DFT results

ZnZr4N3 [P63/mmc] was studied in DFT (r2SCAN), where its volume equals 14 A^3/atom.

Within r2SCAN+U, nickel titanium oxide [R3c] is found to have a mass density of 5.08 g cm⁻³ and a decomposition energy ΔE_d (compound minus competing phases) of 10 meV per atom. In experiments on NiTiO3 (R-3), the density is 5.097 g/cm³.

A (110)-oriented surface of LaFe2AsN [Cmcm] was studied in DFT (r2SCAN), where its work function Φ equals 2.5 eV.

Within DFT (r2SCAN), the (11-21) surface of Zr6AuBi2 [P-62m] is found to have a surface energy per unit area of 1.5 J/m^2.

Ca2InPN4 [Pmn21] was studied in DFT (LDA), where its magnetic moment equals 0.0 Bohr magnetons per atom.

A (201)-oriented surface of Zr4N5 [C2/m] was studied in DFT (r2SCAN) (remark: on (201), with the saddle 0.71 eV below the gas), where its r2SCAN E_act for surface dissociation of H2O (gas-phase initial state) equals 0.00 eV.

Within the study of doping limits (r2SCAN, against HSE06's band edges), BaSr2In6O12 [P-6] is found to have a CBM energy minus n-type Fermi-level pinning energy of 1.00 eV and a p-type pinning level E_pin − E_VBM of 1.58 eV.

Within HSE06, as a correction to r2SCAN+rVV10, a (100)-oriented surface of Sr3GeS4 [Pmn21] (remark: from the mean of two faces 1.2 eV apart) is found to have an ionization energy of the lowest-energy surface (HSE06) of 4.33 eV and a depth of the HSE06 conduction band minimum below the vacuum level of 1.56 eV.